Formula, Space group, System, Theory, Remark, Surface energy [J/m2]
RhPd5, Cmmm, "(010) surface, 11.6 Å film", PET-OMat-S (machine-learned potential), -, 1.47
rhombohedral BiAuPd4Mg2 (11-20), R-3m, 4.5 Å film, DFT-HSE06, doubtful: it includes the strain energy of another functional's geometry, 0.93